Calculated properties

## near-interface Ga dangling bond with three As back-bonds at HfO2/GaAs(110), 1.0 Å into the GaAs from interface 1, the upper (110) face of GaAs against HfO2, total charge +1, reaction: Ga-H + H on an anion → bare Ga + H2
HISS + transition-state theory with a kT/h prefactor results
remark: one path at one site in one model; not checked against measurements
log10 of the ZPE-corrected reverse rate constant in s⁻¹ at 125 °C: 8.1
log10 of the ZPE-corrected reverse rate constant in s⁻¹ at 400 °C: 10.3

## oxygen vacancy (V_O) in amorphous indium gallium zinc oxide with In:Ga:Zn = 4:1:1, 174-atom model no. 3
DD-PBE0 results
remark: a learned potential made the glass; not checked against measurements
macroscopic migration barrier, highest saddle on the easiest long-range path minus deepest-site energy, q = +2: 1.15 eV

## bimolecular gas-phase abstraction step CF3 + GeH4 → CHF3 + GeH3
ωB97M-V//ωB97X-D3(BJ) results
κ_Eck at 100 °C for the highest-lying TS: 1.2
κ_Eck at 200 °C for the highest-lying TS: 1.1
κ_Eck at 300 °C for the highest-lying TS: 1.1
κ_Eck at 400 °C for the highest-lying TS: 1

## a 4-atom Ni cluster on hydroxylated monoclinic HfO2(-111), with 2.3 terminal OH and 2.3 bridging OH per nm², lowest heaped or upright form
r²SCAN+rVV10 results
min. d(Ni–Ni), intracluster: 2.22 Å
shortest distance to a surface O atom: 1.88 Å
net atomic charge summed over the cluster, Bader method: 0.25 e
net Hirshfeld spin moment of the cluster: 2.3 μ_B
binding energy of the cluster to the surface, relative to the free cluster in the same frozen geometry (positive if bound): 4.93 eV